Calculated properties

HfZrO4 (P4/mmm); r2SCAN (remark: doubtful); average electron effective mass: 0.89 m_0
CdMg₃O₄ (Pm); PBE; average electron effective mass: 0.30 m_0
InN₈Sc₇ (C2/m); PBEsol (remark: doubtful: the gap is so narrow that the bands may be inverted); average electron effective mass: 0.31 m_0
AlGa₂InS₆ (R3); PBE+D3(BJ); average electron effective mass: 0.11 m_0
SrZnAsF (P4/nmm); PBEsol; average electron effective mass: 0.22 m_0
BLiS₂ (I4̄2d); PBE; average electron effective mass: 0.43 m_0
27R-CSi; GFN1-xTB (tight binding); average electron effective mass: 0.58 m_0 [experimental value: CSi (α, P63mc): electron mass = 0.6 m_e (averaged effective mass)]
Al₂B₃N₅ (R3m), ε = +3% along [0001], all other strain components zero; PBEsol; average electron effective mass: 0.46 m_0
SnSi3O8 (C2/m); PBE; average electron effective mass: 0.35 m_0
BaO₆SnTiZr (F4̄3m); PBE+U; average electron effective mass: 0.68 m_0
ilmenite BiNaO₃ (R3̄); PBE; average electron effective mass: 0.36 m_0
Li₂NbO₆Ta (R3̄), +0.8% (0001) biaxial strain; TPSS; average electron effective mass: 0.61 m_0